{"formula": "Ge6Pb2Si3Sn", "sg": "No. 157", "xc": "LDA", "remark": "doubtful: it includes the strain energy of another functional's geometry", "formation enthalpy [eV per atom]": 0.21}
{"formula": "YNiAl", "sg": "P-62m", "xc": "r2SCAN", "formation enthalpy [eV per atom]": -0.61}
{"formula": "Ta", "case": "thin film exposing the (111) face, approximately 13 Å thick, with Au on the outermost Ta sites", "xc": "PBEsol", "DOS within ~0.2 eV of EF [states/eV per atom]": 1.188}
{"formula": "TiW4", "sg": "No. 166", "xc": "PET-OMat-S (machine-learned potential)", "remark": "without LO-TO splitting", "highest optical phonon frequency at Γ [cm⁻¹]": 277}
{"formula": "HgMgS2", "sg": "No. 123", "xc": "r2SCAN", "mean atomic volume [A^3/atom]": 19.6}
{"formula": "alpha-PbO2-type GeO2(001) slab", "sg": "No. 60", "case": "7.2 Å slab", "xc": "RPBE", "remark": "doubtful: it includes the strain energy of another functional's geometry", "E_surf [J/m^2]": 0.98}
{"formula": "La2O3", "sg": "No. 191", "case": "neutral vacancy on the oxygen sublattice (VO), (0001) biaxial strain ε = +2%, 30-atom cell, La-rich limit", "xc": "PBEsol", "defect formation energy [eV]": 0.40}
{"formula": "Al2InN6Sc3", "sg": "No. 156", "case": "neutral vacancy on the aluminum sublattice (VAl) (site 2 of 2), 48-atom supercell", "xc": "PBE", "remark": "doubtful: the moment doesn't fit the electron count, so bands are partly filled on this k-mesh", "net spin magnetization integrated over the cell [μB]": 2.312, "max. atomic spin moment ms [μB]": 0.331}
{"formula": "S2Se4Sn3", "sg": "No. 8", "case": "isolated sheet, 2-layer-thick film", "xc": "optB86b-vdW", "remark": "doubtful", "conduction band minimum below the vacuum level [eV]": 5.32}
{"formula": "Cs2O6Rb2SeW", "sg": "No. 143", "xc": "HSE06", "remark": "doubtful: it includes the strain energy of another functional's geometry", "mixing energy relative to Cs4WSeO6 and Rb4WSeO6 in the P3 structure [meV per atom]": 6.485}
{"formula": "Hf3S6Se2Sn", "case": "isolated sheet", "xc": "PBEsol", "conduction band minimum below the vacuum level [eV]": 6.18}
{"formula": "NiRu5(100) slab", "sg": "No. 31", "case": "8.1 Å slab", "xc": "r2SCAN+rVV10", "DOS within ~0.2 eV of EF [states/eV per atom]": 1.436}
{"formula": "Al2Ge2Y(11-20) slab", "sg": "No. 164", "case": "8.5 Å slab", "xc": "LDA", "remark": "doubtful: it includes the strain energy of another functional's geometry", "E_surf [J/m^2]": 1.21}
{"formula": "PbTi3", "case": "thin film exposing the (0001) face, approximately 10 Å thick, with In on the outermost Pb sites", "xc": "WC", "magnetic moment per atom [μB per atom]": 0.25}
{"formula": "Co(001) slab", "sg": "No. 227", "case": "4.3 Å slab", "xc": "PBEsol", "magnetic moment per atom [μB per atom]": 1.77}
{"formula": "HfO2(100) slab", "sg": "No. 29", "case": "10.4 Å slab", "xc": "PBE", "remark": "doubtful: it includes the strain energy of another functional's geometry", "E_surf [J/m^2]": 1.26}
{"formula": "GeO4Sn(010) slab", "sg": "No. 65", "case": "9.8 Å slab", "xc": "LDA", "remark": "doubtful: it includes the strain energy of another functional's geometry", "E_surf [J/m^2]": 1.42}
{"formula": "Au3CuSn4", "sg": "No. 12", "xc": "MACE-MPA-0 (machine-learned potential)", "lowest optical-branch frequency at the BZ center (negative for an imaginary mode) [cm⁻¹]": 33.32}
{"formula": "rock salt IK(001) slab", "case": "18.0 Å slab", "experiment": "IK (Fm-3m): ionisation energy = 7 eV (approximate intrinsic photoelectric threshold, photoemission threshold)", "xc": "LAK", "VBM depth below vacuum [eV]": 6.01}
{"formula": "GeSi", "sg": "No. 164", "case": "gallium-on-silicon substitution (GaSi) (next to 4 Si), 1-in-16 doping, with -1.2% equibiaxial strain parallel to (0001)", "xc": "PBEsol", "energy of substitution [eV]": 0.37}
{"formula": "SSeSn", "sg": "No. 74", "xc": "PBE", "remark": "doubtful: it includes the strain energy of another functional's geometry", "formation enthalpy [eV per atom]": -0.29}
{"formula": "tetragonal SiS2", "sg": "I-42d", "case": "neutral S vacancy, 30-atom cell, Si-rich", "xc": "PBE", "defect formation energy [eV]": 1.17}
{"formula": "As2GaIn", "sg": "No. 156", "case": "neutral vacancy on the arsenic sublattice (VAs) (next to 4 In), 32-atom supercell", "experiment": "Ga0.5In0.5As (alloy, F-43m): band gap = 0.72 eV (polycrystal, 300 K, direct, n = 5e16 to 2.5e18 cm-3, photoconductivity)", "xc": "HSEsol", "remark": "doubtful: the moment doesn't fit the electron count, so bands are partly filled on this k-mesh", "calculated largest Eg near the Fermi energy [eV]": 0.288, "calculated occupied-unoccupied gap [eV]": 0.000, "net spin magnetization integrated over the cell [μB]": 0.506, "max. atomic spin moment ms [μB]": 0.057}
{"formula": "AlGa2InO6", "sg": "No. 146", "case": "neutral vacancy on the indium sublattice (VIn), 40-atom supercell, elemental reference states", "xc": "PBE", "remark": "doubtful: it includes the strain energy of another functional's geometry", "defect formation energy [eV]": 7.25}
{"formula": "AlAs2Ga(010) slab", "sg": "No. 8", "case": "10.1 Å slab", "xc": "PBEsol", "VBM depth below vacuum [eV]": 5.16}
{"formula": "Mg4O5Zn(010) slab", "sg": "No. 71", "case": "4.2 Å slab", "xc": "r2SCAN", "conduction band minimum below the vacuum level [eV]": 1.93}
{"formula": "CdZnS2", "sg": "P3m1", "case": "(11-20) surface, 6.0 Å film", "xc": "AM05", "VBM depth below vacuum [eV]": 6.11}
{"formula": "As4Ga3In(010) slab", "sg": "No. 8", "case": "10.2 Å slab", "xc": "PBEsol", "conduction band minimum below the vacuum level [eV]": 4.00}
{"formula": "MnP", "case": "thin film exposing the (001) face, thickness: approx. 9 Å", "xc": "PBE", "DOS within ~0.2 eV of EF [states/eV per atom]": 0.629, "spin polarisation near the Fermi level [%]": -39.12, "max. atomic spin moment ms [μB]": 2.277}
{"formula": "trigonal Te", "sg": "P3121", "case": "(10-11) surface, 14.8 Å film", "experiment": "Te (P3121): work function = 4.7 eV (polycrystal, preferred literature value)", "xc": "PBE", "work function φ [eV]": 5.16}
{"formula": "Cd2MgO4Zn", "sg": "No. 6", "case": "indium-on-magnesium substitution (InMg), 1/4 substitution", "xc": "r2SCAN", "lattice parameter a [angstrom]": 5.520, "lattice parameter b [angstrom]": 3.417, "unit-cell parameter c [angstrom]": 6.060, "average bond length at the dopant site (4 nearest neighbors) [angstrom]": 2.084, "ΔV_atom/V_atom [%]": 2.248}
{"formula": "L12 FeNi3(111) slab", "case": "6.1 Å slab", "xc": "LDA", "DOS within ~0.2 eV of EF [states/eV per atom]": 1.077, "max. atomic spin moment ms [μB]": 2.877}